Calculated properties

r²SCAN+D3(BJ) gives SrPtO3 (P6322) a lowest Γ-point phonon frequency excluding acoustic modes (imaginary reported as negative) of 51.02 cm⁻¹, a mean electronic dielectric constant ε∞ of 4.327, a directionally averaged long-wavelength refractive index of 2.080 and an optical birefringence (extraordinary minus ordinary) of 0.581. EAM (force field) predicts that Ni3CuAl6 (P3m1) has a lowest Γ-point phonon frequency excluding acoustic modes (imaginary reported as negative) of 49.42 cm⁻¹. PET-OMat-S (machine-learned potential) predicts that V3Cr5 (Im-3m) has a lowest Γ-point phonon frequency excluding acoustic modes (imaginary reported as negative) of 195.6 cm⁻¹. PBEsol gives Be2Si2P3Sb (C2) a lowest Γ-point phonon frequency excluding acoustic modes (imaginary reported as negative) of 128.0 cm⁻¹. PET-MAD-S 1.6 (machine-learned potential) gives PdSiTe (Pca21) a lowest Γ-point phonon frequency excluding acoustic modes (imaginary reported as negative) of 85.72 cm⁻¹. MACE-MPA-0 (machine-learned potential) predicts that CaPdP (P63/mmc) has a lowest Γ-point phonon frequency excluding acoustic modes (imaginary reported as negative) of 67.10 cm⁻¹. r²SCAN+D3(BJ) gives PbH3Br (Cmc21) a lowest Γ-point phonon frequency excluding acoustic modes (imaginary reported as negative) of 24.19 cm⁻¹. PET-OMat-S (machine-learned potential) predicts that Pb5MgSe6 (C2/m) has a lowest Γ-point phonon frequency excluding acoustic modes (imaginary reported as negative) of 30.23 cm⁻¹. PBEsol predicts that LaLi5 (F-43m) has a lowest Γ-point phonon frequency excluding acoustic modes (imaginary reported as negative) of 137.2 cm⁻¹. HSE06 predicts that W3Mo3Ni2 (P4mm) has a lowest Γ-point phonon frequency excluding acoustic modes (imaginary reported as negative) of 117.5 cm⁻¹. optB88-vdW gives B2 WMo (+2% biaxial strain parallel to (001)) a lowest Γ-point phonon frequency excluding acoustic modes (imaginary reported as negative) of 158.3 cm⁻¹. SevenNet-l3i5 (machine-learned potential) gives Hf3Zr3FeBi2 (P-62m) a lowest Γ-point phonon frequency excluding acoustic modes (imaginary reported as negative) of 42.48 cm⁻¹. PET-OMAD-S (machine-learned potential) gives Zr4TaC4 (I4/m) a lowest Γ-point phonon frequency excluding acoustic modes (imaginary reported as negative) of 123.8 cm⁻¹. PET-OMat-S (machine-learned potential) gives Y2Ni4AlSi3 (P-4m2) a lowest Γ-point phonon frequency excluding acoustic modes (imaginary reported as negative) of 108.0 cm⁻¹. PET-OMat-S (machine-learned potential) gives SrCu3InS4 (Ama2) a lowest Γ-point phonon frequency excluding acoustic modes (imaginary reported as negative) of 29.78 cm⁻¹. PBEsol gives Ru3Mo3Ni2 (P4mm) a lowest Γ-point phonon frequency excluding acoustic modes (imaginary reported as negative) of 128.2 cm⁻¹.